Simulation summary

At the GGA-PBEsol level, Ti3NbCu2 [#123] shows a highest zone-centre vibration of the computed cell of 257.4 cm⁻¹.
According to GGA-PBEsol, SnGeO4 [#119] (1 + 1 superlattice) has a highest zone-centre vibration of the computed cell of 782.5 cm⁻¹.
At the MACE-MPA-0 (machine-learned potential) level, Hg2SnGeAs4 [I-4] shows a highest zone-centre vibration of the computed cell of 216.3 cm⁻¹.
At the PET-OMat-S (machine-learned potential) level, Mg2TiNb2In [#38] (1 + 1 superlattice) shows a highest zone-centre vibration of the computed cell of 292.4 cm⁻¹.
According to r2SCAN+D3(BJ), Cs2CAs2 [#12] has a highest zone-centre vibration of the computed cell of 1128 cm⁻¹.
According to MACE-MPA-0 (machine-learned potential), In4Sb [#164] has a highest zone-centre vibration of the computed cell of 82.97 cm⁻¹.
According to PET-MAD-S 1.6 (machine-learned potential), BaSrS6 [#5] (1 + 1 superlattice) has a highest zone-centre vibration of the computed cell of 475.0 cm⁻¹.
At the MACE-MPA-0 (machine-learned potential) level, Ge2SnPbC2 [#44] (1 + 1 superlattice) shows a highest zone-centre vibration of the computed cell of 492.3 cm⁻¹.